Simulation summary

crystal, symmetry, system, method, result
CaO2 (calcium oxide), "Immm, orthorhombic", pressurized to 2.5 GPa, r²SCAN, longest Ca–neighbour distance in the first coordination sphere 2.395 Å; relative volume change -2.279 %
BaCaIr2Ge6, Amm2, at 9 GPa, r²SCAN, longest Ca–neighbour distance in the first coordination sphere 3.434 Å; relative volume change -7.624 %
CaZnP, C2/m, +2% uniaxial strain along [010], HSE, longest Ca–neighbour distance in the first coordination sphere 3.262 Å; average transverse strain -0.564 %
CaMgTl2BrCl5, "P1, triclinic", pressurized to 3 GPa, GGA-PBEsol, longest Ca–neighbour distance in the first coordination sphere 2.796 Å; relative volume change -7.468 %
CaAg2GeS4, "I222, orthorhombic", -, HSE, longest Ca–neighbour distance in the first coordination sphere 2.880 Å
Ca2SnO4 (calcium tin oxide), "Pbam, orthorhombic", pressurized to 9 GPa, r²SCAN, longest Ca–neighbour distance in the first coordination sphere 2.708 Å; relative volume change -5.829 %
Ca4LaB3O10, Cm, at 7.5 GPa, r²SCAN, longest Ca–neighbour distance in the first coordination sphere 2.709 Å; relative volume change -6.160 %
SrCaGe2Se4, "P2/m, monoclinic", +1.2% isotropic strain within the (001) plane, r²SCAN, longest Ca–neighbour distance in the first coordination sphere 3.002 Å; lattice strain perpendicular to the (001) planes -1.034 %
Ca3SiO, "Imma, orthorhombic", "ε_[010] = -2.4%, uniaxial", r²SCAN, longest Ca–neighbour distance in the first coordination sphere 2.367 Å; average transverse strain 0.454 %
Ca2La4CoNi3, Cm, +2% biaxial strain in the (001) plane, r²SCAN, longest Ca–neighbour distance in the first coordination sphere 3.387 Å; lattice strain perpendicular to the (001) planes -2.347 %
intermetallic Ba6SrCa2Zn3, "Cmm2, orthorhombic", +1.5% isotropic strain within the (001) plane, r²SCAN, longest Ca–neighbour distance in the first coordination sphere 3.329 Å; lattice strain perpendicular to the (001) planes -0.984 %
intermetallic Ca2RhCuGa, "Imm2, orthorhombic", -, r²SCAN, longest Ca–neighbour distance in the first coordination sphere 3.573 Å